Calculated properties

* RuSi (ruthenium monosilicide) [Pm-3m], Cu impurity, chemical potentials bounded by the elemental phases or spontaneous vacancy formation, competing compounds not considered: optB86b-vdW on r2SCAN geometries (remark: the same calculation in r2SCAN missed its lab check; this route is in doubt) activation energy for Ru-vacancy-mediated diffusion at equilibrium under Ru-rich conditions, referenced to the most stable site 6.37 eV, activation energy for Ru-vacancy-mediated diffusion at equilibrium under Si-rich conditions, referenced to the most stable site 4.56 eV